DFT results

Formula, Space group, Case, Functional, Median speed of the phonons responsible for heat conduction along the hardest heat-flow direction [km s⁻¹], Median lifetime of heat-carrying phonons along the direction of lowest thermal conductivity [ps]
LiHgPO₄, P4̄2₁m, at a temperature of 600 K, r2SCAN+rVV10, 1.4, 17